With GGA-PBEsol, we obtain for HfSi5N8 in I-4 (remark: without LO-TO splitting) a highest optical phonon frequency at Γ of 957 cm⁻¹.

With HSE, we obtain for SrCl2 in P63/mmc a calculated band-gap energy of 5.1 eV. Measurements on SrCl2 (Fm-3m) find a band gap of 7.5 eV.